Simulation summary

## ZrO2:(Y,Mo) in the polar Pca2₁ phase, on 12.5% and 6.25% of cation sites respectively, zero stress, single Zr26Y4Mo2O64 SQS cell, homogeneous polarization switching with polar and spacer layers interchanged
DFT-r2SCAN results
remark: the same calculation in r2SCAN+rVV10 missed its lab check; real films switch at far lower fields
intrinsic coercive field for forward switching, from the steepest slope of the energy path: 6.1 MV/cm
intrinsic Ec from the steepest slope of the path (backward): 6.2 MV/cm

## tetragonal niobium trialuminide (NbAl3) (I4/mmm, no. 139), (101)-oriented surface, outer planes as cut: Nb/Al/Al/Al at depths of 0.0/0.9/1.8/2.6 Å, axes: 3.8 × 3.8 × 8.6 Å
rev-vdW-DF2 results
remark: not checked against measurements
surface energy γ (at mid-range chemical potentials): 3.38 J/m^2
surface energy γ (Al-poor limit): 3.05 J/m^2
surface energy γ (Al-rich limit): 3.71 J/m^2

## free-standing TiO2(100) thin film (rutile, P42/mnm, 6 cation layers), bare slab subjected to a biaxial strain of -2%
one-shot HSE06 on r2SCAN+rVV10 orbitals and geometries results
remark: not checked against measurements; one-shot gaps come out too wide in this compound; the k-mesh can miss a band edge
electron affinity averaged over both surfaces: 4.50 eV
computed band gap (counting any surface states): 4.24 eV

## initially unpassivated iridium (111) surface with bromine adsorbed to an areal density of 7.9 atoms/nm², reaction HBr(g) → Br(surface) + 1/2 H2(g), 0.76 nm² supercell
RPBE//r2SCAN+rVV10 results
remark: r2SCAN+rVV10 missed its lab check
cumulative average reaction energy up to this coverage, starting from zero: -0.39 eV

## zinc- and hafnium-codoped wurtzite GaN, with 4.17% and 4.17% of cation sites occupied, respectively, zero stress, one Ga44Zn2Hf2N48 special quasirandom structure (SQS)
DFT-HSE06 results
remark: the same calculation in r2SCAN+rVV10 missed its lab check
high-frequency dielectric constant perpendicular to the c axis: 5.18
out-of-plane optical dielectric constant (parallel to c): 5.34

## Ge (Fd-3m), Sb on Ge's site at the extrinsic stacking fault on (111), charge +1, relative to its site in the bulk
PBEsol on rescaled r2SCAN geometries (VASP) results
remark: not checked against measurements
segregation energy in a cubic-stacked layer 1.2 Å from the fault centre: -0.025 eV
site energy at 2.0 Å from the fault center (hexagonal stacking): -0.052 eV

## SiH4 on Si(100)-(2×1) with each dimer atom capped by a single Br, molecular adsorption, coverage 0.85 nm⁻²
r2SCAN+rVV10 results
surface distortion energy: 0.00 eV
distortion energy of the adsorbate, E_dist,ads: 0.00 eV
adsorbate-surface interaction energy E_int at the adsorbed geometry: -0.15 eV
nonlocal dispersion contribution to the adsorption energy: -0.10 eV
change in vibrational zero-point energy (ZPE) due to adsorption: 0.02 eV
highest harmonic wavenumber of the adsorbate: 2242 cm-1

## hexagonal Rh3Y (P63/mmc, no. 194), DFT-r2SCAN optimised crystal structure
DFT-HSE06 results
⟨vF⟩: 5.28 ×10⁵ m/s

## gas-phase reaction between SiCl4 and SiH2 yielding the insertion product SiH2ClSiCl3
CCSD(T)//ωB97X-D3(BJ) results
remark: the same calculation in ωB97M-V missed its lab check on activation energies
enthalpy of activation at 298 K (singlet pathway, from separated reactants): 3.6 kJ mol⁻¹

## amorphous Si3N4 with 4.3 NH2 and 4.3 NH per nm², reaction Ru(tmm)(CO)3 → Ru(tmm)(CO)2* + CO (Ru(tmm)(CO)3 = tricarbonyl(trimethylenemethane)ruthenium) at a full inhibitor layer of benzenethiol (bound by PhSH + NH2* → C6H5S* + NH3; 3.4 per nm²), 1.16 nm² cell, gas at 10 Pa
transition-state theory on optB88-vdW//r2SCAN+rVV10 results
remark: not checked against measurements; a higher saddle may lie on the way; from a constrained structure, not a true saddle; its edge-sharing tetrahedra may be unusually reactive; one patch of a glass that a learned potential made; the slab has a lower form; with estimated vibrations
Arrhenius activation energy of the surface reaction starting from the adsorbed state at 250 °C: 2.95 eV
lg(k/s⁻¹) for the reaction starting from the adsorbed state, 250 °C: -14.9
log kb (base 10, backward reaction, s⁻¹) at 250 °C: 11.5
log10 of the reactive sticking probability at 250 °C: -27.4

## cubic scandium trialuminide (Al3Sc) (Pm-3m, no. 221), freestanding NW (wire axis ∥ [100], D = 0.46 nm), 4 atoms/cell, cell formula Al3Sc
DFT-r2SCAN results
fraction of bulk bonds broken in the ideal cut (bond cutoff 3.47 Å): 58 %
proportion of under-coordinated atoms in the unrelaxed, as-cut geometry: 100 %

## gas-phase dissociative electron attachment e⁻ + SiF2(NEtMe) → SiF(NEtMe) + F⁻
B2GP-PLYP-D3(BJ)//ωB97X-D3(BJ) results
remark: not checked against measurements
thermochemical threshold Eth(0 K): 1.13 eV

## aqueous half-reaction [CrO3Cl]⁻ + 2 H2O + 3 H⁺ + 3 e⁻ ⇌ [CrCl(OH)3(H2O)2]⁻
PBE0-D3(BJ)/SMD//B3LYP-D4 with 12 explicit outer waters results
remark: the method's mean absolute error on like measurements is 0.19 V
standard redox potential (vs. SHE): 1.32 V

## Hf(NMe2)4 adsorbed on bare CoSi2(111), ending in a Si-Co-Si trilayer, coverage 0.91 per nm², intact
rev-vdW-DF2 results
shortest bond from adsorbate N to surface Si: 1.89 Å

## dissociation of adsorbed H2 into 2 adsorbed H atoms on Mo(110) at a F precoverage of 10.7 nm⁻², supercell area of 1.12 nm²
harmonic transition-state theory on rev-vdW-DF2 results
remark: this method missed its lab check on clean surfaces' barriers; the layer has a lower arrangement that the search missed
log10 of the site-normalized backward rate constant in s⁻¹ at unit coverages, 300 °C: 3.8
log10 γ (reaction probability per gas-phase collision with the surface, no blocking by the layer, 300 °C): -1.8

## reaction Ta(N(CH3)2)N* → TaN* + N(CH3)2* on N-terminated ε-TaN(10-11)
optB88-vdW//rev-vdW-DF2 results
remark: this method puts whole depositions too far uphill
reaction energy at infinite separation of the adsorbed species: 0.07 eV